First-principles data

When C20H14O2S2 [C2/c] is calculated with r2SCAN+rVV10, the electrons per atom (filled shells, C 2p) is 2.8, the band centre from the valence band top (filled shells, C 2p) is -4.98 eV, the electrons per atom (filled shells, H 1s) is 0.7, the band centre from the valence band top (filled shells, H 1s) is -5.52 eV, the electrons per atom (filled shells, O 2p) is 4.6 and the band centre from the valence band top (filled shells, O 2p) is -3.44 eV. When Sr6AlRu2O12 [C2/m] is calculated with DFT-r2SCAN, the mean Bader charge (Sr) is 1.59 e, the mean Bader charge (Al) is 2.59 e, the mean Bader charge (Ru) is 1.95 e and the mean Bader charge (O) is -1.34 e. We ran DFT-r2SCAN on Ca2ZrRuO6 [P21/c] and found that its elastic constant (C46) is -2.0 GPa. We ran r2SCAN+U+rVV10 on ScCrI6 [P-31m] and found that its formation energy is -0.96 eV/atom. We ran DFT-r2SCAN on TaW3 [P2/m] and found that its nearest neighbours (Ta–W) is 2.76 Å and its nearest neighbours (W–W) is 2.76 Å. We ran DFT-r2SCAN on UPd2Ge2 [I4/mmm] and found that its net magnetic moment is 0.00 μB/atom. When La3As2S [Immm] is calculated with r2SCAN+rVV10, the volume is 28.0 Å³/atom. We ran DFT-r2SCAN on Y4GaSnO [Cmcm] and found that its net magnetic moment is 0.10 μB/atom. When CaMg3GeN4 [I41/a] is calculated with DFT-HSE06, the calculated least direct gap is 3.49 eV and the calculated band gap with spin-orbit coupling is 3.40 eV. When LaInAl [P-6m2] is calculated with DFT-r2SCAN, the mean interband ε2 from 800 to 2500 nm is 16. We ran DFT-r2SCAN on Li2S2 [P42/mnm] and found that its field gradient Vzz (Li) is -0.019 ×10²¹ V/m², its field gradient's asymmetry (Li) is 0.00, its quadrupole coupling size (Li) is 0.019 MHz, its highest NQR line (Li) is 0.009 MHz, its field gradient Vzz (S) is 28.3 ×10²¹ V/m² and its field gradient's asymmetry (S) is 0.02. When Cs2Li2NpSe4 [C2/m] is calculated with r2SCAN+rVV10, the quadrupole coupling size (Li) is 0.045 MHz and the highest NQR line (Li) is 0.024 MHz. When Sc4Mg3Co2 [P2/m] is calculated with DFT-r2SCAN, the calculated band gap is 0.00 eV. We ran r2SCAN+U on Rb2TlNp2O7 [P-1] and found that its mean Bader charge (Rb) is 0.86 e, its mean Bader charge (Tl) is 0.76 e, its mean Bader charge (Np) is 2.75 e and its mean Bader charge (O) is -1.14 e. When Fr3MnH5 [I4/mcm] is calculated with r2SCAN+rVV10, the hole mass (in the ab plane) is 0.70 m_e and the hole mass (along c) is 0.63 m_e. When Y2Co2NiB6 [Cmmm] is calculated with DFT-r2SCAN, the absorption of a small sphere in water (400 to 700 nm) is 18 μm²/μm³ and the absorption of a small sphere in water (700 to 1350 nm) is 4.2 μm²/μm³.